Calculated properties

Within r²SCAN on HSE06 geometries, S on N's site next to Zn on Al's site in wurtzite AlN (P63mc) (charge +1, spin 1/2, about Cs symmetry, nucleus: Al with 4 N at 1.89 Å, 2.87 Å from the atom with the most spin) (remark: the isotropic part lacks core polarization) is found to have an isotropic hyperfine parameter a for ²⁷Al of 4.99 MHz and a ²⁷Al dipolar hyperfine coupling b (A∥ = a_iso + 2b) of 0.36 MHz.
A N substitutional on O adjacent to a Hf substitutional on Al (NO–HfAl) in theta-Al₂O₃ (charge -1, spin 1/2, on the Al site with 6 O at a mean 1.93 Å and the O site with 4 Al at a mean 1.93 Å, about Cs symmetry, nucleus: Al with 4 O at 1.75 to 1.80 Å, 2.98 Å from the atom with the most spin, mean of 2 alike) was studied in HSE06 (remark: the isotropic part lacks core polarization), where its isotropic hyperfine parameter a for ²⁷Al equals 33.2 MHz and its ²⁷Al dipolar hyperfine coupling b (A∥ = a_iso + 2b) equals 7.81 MHz.